First-principles data

ZrC (space group Fm-3m), Ta migration by the vacancy mechanism, on Zr's site, paired with a vacancy of Zr
functional: r²SCAN
remark: not checked against measurements; a lower path may be missing; activation energies built on it missed their lab check
barrier to long-range 3D migration: 5.56 eV
highest saddle-point energy for solute jumps, relative to the most stable solute–vacancy pair: 5.56 eV

hexagonal B2 Ta1 (space group P6/mmm, hexagonal), antimony diffusing interstitially
functional: optB86b-vdW on r²SCAN geometries
remark: not checked against measurements
migration energy in the (001) plane: 1.86 eV
upper bound on the 3D migration barrier: 4.46 eV
formation energy of the highest transition state for Sb migration, referenced to bulk Sb: 15.81 eV